Calculated properties

[HSE06] (Ga, V) co-doped monoclinic ZrO2 (P21/c) with 3.12% Ga and 3.12% V on the cation sites, relaxed lattice parameters and positions (zero stress), one Zr30GaVO64 SQS, no configurational averaging: orientationally averaged static dielectric constant, clamped cell = 20.4, ε_min^S (static, smallest principal value) = 16.8, intermediate principal static dielectric constant (strain-clamped) = 21.0, ε_max^S (static, largest principal value) = 23.4
[r2SCAN] Ga2O3 in the amorphous phase, Ga atom (bonded to 4 O; 3.27 Å from the defect) at an O vacancy holding one H (charge +1; as H on metal; the missing O was bonded to 3 Ga; nearest metals Ga at 1.8 Å, Ga at 2.1 Å, Ga at 2.4 Å, Ga at 3.2 Å and Ga at 3.5 Å) (remark: such values missed their lab check; a learned potential made the glass; the sign means little, as η is near 1): quadrupole interaction constant C_Q of the ⁷¹Ga nucleus = -18.0 MHz, ηQ = 0.95
[harmonic transition-state theory on RPBE//rev-vdW-DF2] the reaction HCO* → CO* + H* on Al/Cu-terminated θ-CuAl2(101) (remark: the surface itself rearranges): log10 of the forward rate coefficient in s⁻¹ at 200 °C = 9.6, log10 of the forward rate coefficient in s⁻¹ at 300 °C = 10.6, log10 of the forward rate coefficient in s⁻¹ at 400 °C = 11.2
[HSE06 on r2SCAN geometries] amorphous In-Ga-O with In:Ga = 3:1, O atom (bonded to 3 In; 1.94 Å from the defect) at interstitial H (charge +1; as a hydroxyl; nearest metals Ga at 2.5 Å, In at 2.6 Å, In at 2.9 Å, In at 3.0 Å and In at 3.1 Å) (remark: such values missed their lab check; a learned potential made the glass): ¹⁷O quadrupole coupling C_Q (eQV_zz/h) = 3.78 MHz
[B2GP-PLYP-D3(BJ)//ωB97X-D3(BJ)] Cr(C6H6)(CO)2⁺ + CO + 2e⁻ channel in electron ionization of gas-phase Cr(C6H6)(CO)3 (remark: not checked against measurements; the double hybrid and the other functionals disagree; spin-contaminated): thermochemical onset at 0 K = 9.77 eV
[RPBE] Mn_Al substitutional defect at the coincidence-site interface of Al3Sc(111) and TiN(111), the latter Ti-terminated, one impurity atom per 0.87 nm², near-coincidence match of 1:4 surface cells, in-plane rotation 0°, misfit accommodated by straining TiN -3.4% and -3.4% (remark: not checked against measurements; an idealized interface, with no sites tried inside the TiN): minimum segregation energy over all sites, relative to a substitutional site in bulk Al3Sc (negative if bound) = 0.18 eV
[harmonic transition-state theory on optB88-vdW//rev-vdW-DF2] HF* → F* + H* bond scission on Al-terminated Al3Ti (110) pre-covered with 15.0 F nm⁻², in-plane cell area 1.4 nm² (remark: the same calculation in rev-vdW-DF2 missed its lab check on clean surfaces' barriers; the surface itself rearranges; the layer rearranges into a higher form than its reference, and a lower one may exist; an adsorbed state may be short-lived; the layer has a lower arrangement that the search missed; the barrier may be too high, as the path starts above the reactants' lowest state; counts from the reactant's rearranged layer; the top may be too high, as its layer is in a higher form than the reactant's; may include a further rebuilding of the surface; a lower path, on which other bonds change too, may exist; the saddle is mainly another motion than the bond's breaking): log10 of the reverse rate coefficient in s⁻¹ per surface site at 300 °C, for unit coverages of the reacting species = -16.1
[r2SCAN] amorphous InGaZnO4 cooled from the melt at 270 K/ps, H atom (of a hydroxyl; nearest O at 0.974 and 2.35 Å; its O has Ga at 1.85 Å (which has 4 O), Zn at 2.00 Å (4 O)) at interstitial H (charge +1; as a hydroxyl; nearest metals Ga at 2.4 Å, Zn at 2.5 Å, Ga at 3.2 Å, Ga at 3.3 Å and In at 3.4 Å) (remark: such values missed their lab check, which had only other elements; a learned potential made the glass): C_Q (e²qQ/h) of ²H = 0.273 MHz, ηQ = 0.05
[HSE06-D3(BJ)//r2SCAN+rVV10] (001) surface of SnF4, reaction Sn(NH2)4* → Sn vacancy + Sn(NH2)4(g) at a top Sn atom (originally bonded to 6 F), surface area of 1.65 nm² per cell (remark: not checked against measurements; a state may be metastable): etch product desorption energy = 5.91 eV
[r2SCAN] AlSb (F-43m) with Si on 1.56% of the Sb sites (2.7×10²⁰ cm⁻³), periodic array of neutral dopants, at the undoped r2SCAN+rVV10 lattice, no spin-orbit coupling (remark: not checked against measurements): Fermi level position below the valence band maximum = 0.109 eV, CBM position above EF = 1.559 eV
[r2SCAN] amorphous In-Zn oxide (In:Zn = 1:1), Zn atom (bonded to 4 O; 3.99 Å from the defect) at an O vacancy (charge +2; the missing O was bonded to 4 In; nearest metals In at 2.6 Å, In at 2.7 Å, In at 2.7 Å, In at 2.8 Å and Zn at 3.4 Å) (remark: such values missed their lab check; a learned potential made the glass; includes a lasting rearrangement of the glass; the sign means little, as η is near 1): electric quadrupole interaction constant C_Q(⁶⁷Zn) = 19.1 MHz, ηQ = 0.92
[rev-vdW-DF2 on r2SCAN+rVV10 geometries] amorphous SnO2, reaction Sn-O + H2O → Sn-OH + H-O of one molecule with one Sn-O bond, at one 1.93 Å bond picked for a low transition state, with the attacked Sn bonded to 5 O, and the leaving O to 2 Sn at an angle of 128° to the bond (remark: the same calculation in r2SCAN+rVV10 missed its lab check on reaction energies; a learned potential made the glass; other bonds change too; the search is unsure in glasses with a metal; the attacked bond doesn't fully break): reaction energy ΔE referenced to the isolated molecule and the bare glass, negative if favorable = -1.13 eV